Calculated properties

| Compound | Symmetry | Case | Functional | Volume per atom [Å^3/atom] |
|---|---|---|---|---|
| rhombohedral BiAlF6 | R-3, #148 | at 16 GPa | DFT (PBEsol) | 11 |